DFT results

According to r2SCAN+rVV10, B1-phase AlN with Ca occupying 25% and Ge occupying 25% of cation sites (σ = 0, single SQS configuration, Al24Ca12Ge12N48) has an effective coordination number of Al of 4.8, a mean bond length of Al of 2.005 Å, an effective coordination number of Ge of 4.4, a mean bond length of Ge of 1.946 Å, an effective coordination number of Ca of 5.6 and a mean bond length of Ca of 2.371 Å.
According to RPBE//rev-vdW-DF2, the reaction cyclo[C(CH2CH3)(SiH2)CHCHCHCH]* → cyclo[C(CH2CH3)(SiH)CHCHCHCH]* + H* on Co/Si-terminated CoSi2(110) (remark: no saddle was found on the path) has an energy of the proposed path's top above the adsorbed reactant of 0.16 eV.
According to r2SCAN+rVV10, the etch step I(g) → I (on the site's own Ge), with none of the surface's bonds parted (the first reaction of I• near the Ge-Ge back bond of (*Ge)3GeI) on Ge(111) with one H bonded to every outermost Ge atom (surface area of 1.25 nm² per cell) (remark: not checked against measurements; its electronic state is in doubt; the product is barely a minimum; without the halogen atom's spin-orbit coupling) has a reaction energy (from the separated reactants to the product) of -0.15 eV.
According to PBEsol on HSE06 geometries, Fe substituting for Ga adjacent to Li substituting for Ga (Fe_Ga–Li_Ga) in monoclinic gallium oxide (charge -2, spin 5/2, on the Ga site with 6 O at a mean 2.00 Å and the Ga site with 6 O at a mean 2.00 Å, about C1 symmetry, nucleus: O with 2 Ga at 1.81 to 1.93 Å, 1 Fe at 2.01 Å and 1 Li at 2.28 Å, 2.01 Å from the atom with the most spin) has an isotropic ¹⁷O hyperfine coupling a of -13.5 MHz, an axial ¹⁷O hyperfine coupling b (A∥ = a + 2b) of -2.46 MHz, a quadrupole coupling eQVzz/h of ¹⁷O of 4.15 MHz and a net spin on the atom (in its Voronoi cell) of 0.132 electrons.
At the HSE06 on r2SCAN+rVV10 geometries level, 2H-WSe2 (P63/mmc) with Hf on 4.17% of the W sites (6.7×10²⁰ cm⁻³) (bulk layered crystal, periodic array of neutral dopants, at the undoped r2SCAN+rVV10 lattice, no spin-orbit coupling) (remark: not checked against measurements; its carriers are neither clearly free nor bound) shows a shift on doping of the lowest level into which the conduction band edge splits of -0.017 eV, a spectral weight of the lowest level into which the conduction band edge splits of 37 %, a shift on doping of the second-lowest level into which the conduction band edge splits of 0.054 eV, a spectral weight of the second-lowest level into which the conduction band edge splits of 30 %, a shift on doping of the third-lowest level into which the conduction band edge splits of 0.122 eV and a spectral weight of the third-lowest level into which the conduction band edge splits of 23 %.
According to RPBE on r2SCAN geometries, vacancy-mediated Os diffusion in tetragonal IrO2 (iridium oxide) (P42/mnm) (Ir-site species + V_Ir pair, chemical-potential range cut off by elemental precipitation or spontaneous vacancies, stability against other compounds not imposed) (remark: the same calculation in r2SCAN missed its lab check; diffusion in real samples may be far faster) has an activation energy of diffusion with equilibrium vacancies (Ir-rich) of 6.23 eV and an activation energy of diffusion with equilibrium vacancies (O-rich) of 4.40 eV.
According to r2SCAN, rutile GeO2 (P42/mnm) with Mo on 2.08% of the Ge sites (7.5×10²⁰ cm⁻³) (periodic array of neutral dopants, at the undoped r2SCAN lattice, no spin-orbit coupling) (remark: not checked against measurements) has a shift of the valence band edge on doping (aligned at the host's cores) of -0.010 eV, a spectral weight kept by the valence band edge of 100 %, a share of the valence band edge on Mo of 0.0 %, a spin splitting of the valence band edge (minority minus majority) of 0.005 eV, a shift of the conduction band edge on doping (aligned at the host's cores) of 0.096 eV and a spectral weight kept by the conduction band edge of 97 %.
At the DD-PBE0 on HSE06 geometries level, La substituting for Hf (La_Hf) in zircon-type hafnium silicate (charge 0, spin 1/2, about C1 symmetry, nucleus: Hf with 8 O at 2.03 to 2.30 Å, 2.09 Å from the atom with the most spin) (remark: the defect's images may have set the spin's place; the isotropic part lacks core polarization) shows an isotropic ¹⁷⁷Hf hyperfine coupling a of -18.2 MHz and an axial ¹⁷⁷Hf hyperfine coupling b (A∥ = a + 2b) of -0.61 MHz.
At the HISS level, N substituting for O adjacent to Ta substituting for Hf (N_O–Ta_Hf) in monoclinic hafnium oxide (O site with 4 Hf ligands, mean bond length 2.20 Å, net spin moment 1 μB when the charge is -1 and 2 μB when it is -2) (remark: the pair isn't bound at some charges; the host also self-traps holes; such values missed their lab check) shows a vertical emission energy if radiative (hole capture at charge -2) of 5.37 eV.
At the optB88-vdW//rev-vdW-DF2 level, the reaction AlH(CH3)2* → Al(CH3)2* + H* on Al-terminated θ-CuAl2(001) precovered with 1.1 iPr-amd per nm² (1.83 nm² cell, iPr-amd: N,N'-diisopropylacetamidinate) (remark: the same calculation in rev-vdW-DF2 missed its lab check on clean surfaces' barriers; the clean surface's cell may differ in width) shows an energy of the transition state less that on the clean surface, both relative to the gas of -0.04 eV.
According to RPBE//r2SCAN+rVV10, the ligand transfer F* + HBr → Br* + HF, which hands Br to a top La atom (originally bonded to 9 F) on (0001) surface of LaF3 (surface area of 1.33 nm² per cell) (remark: r2SCAN+rVV10 missed its lab check on barriers; a lower path may exist; a more strongly bound state lies off this path) has an overall barrier (largest rise from any state to a later one, desorption included) of 0.19 eV.
At the ωB97M-V//ωB97X-D3(BJ) level, an intermediate of the gas-phase ligand exchange AlH(CH3)2 + Al(N(CH3)2)3 → AlH(N(CH3)2)(CH3) + Al(N(CH3)2)2(CH3) (singlet state, after bond formation but before bond cleavage) (remark: not checked against measurements) shows an enthalpy at 298 K relative to the separated reactants of -148.4 kJ/mol.
According to r2SCAN, Sn at the coincidence boundary between Cu (111) and Mo (110) (1 solute per 1.11 nm², 10:8 surface unit cell match, twist angle 5.3°, Mo strain 0.3% and -1.7%) (remark: not checked against measurements; an idealized interface, with no sites tried inside the Mo; the conductor would break within itself first) has a free-surface segregation energy from a substitutional site in bulk Cu (negative if bound) (solute on the Mo fracture surface) of -1.62 eV.
According to r2SCAN, a Ga atom (neighbours O at 1.81, 1.82, 1.85 and 1.87 Å; nearest metal Zn at 3.10 Å) in a-In–Ga–Zn–O with cation ratio In:Ga:Zn = 1:1:4 (no defects, quench #6) (remark: not checked against measurements; a learned potential made the glass) has an initial-state Ga 1s binding-energy shift (relative to its element's mean in the defect-free film) of -0.41 eV.
At the PBE0-D3(BJ)//ωB97X-D3(BJ) level, the gas-phase dissociative ionization e⁻ + Co(C2Me2)(CO)2(NO) → Co(C2Me2)(CO)2⁺ + NO + 2 e⁻ (C2Me2: 2-butyne) (remark: not checked against measurements) shows a thermochemical threshold energy at 0 K of 7.82 eV.
At the r2SCAN+rVV10 level, the band of the antisymmetric Hf-N stretch of N bonded to two C and Hf (mixed with the rock of CH3 bonded to N; skeletal bend at N bonded to two C and Hf; 2 modes per cell) at the reacting site after the step O-H* + Hf(NMe2)4 → O-Hf(NMe2)3* + HNMe2 on AlN(10-10) surface with each top-layer Al capped by one OH and each top-layer N by one H (in-plane cell area of 0.9 nm²) (remark: noisy force constants; the product may have lower forms) shows a Cartesian force constant between the bond's two atoms (along the bond) of 14.7 eV/Å² and a share of the named motion in the band of 37 %.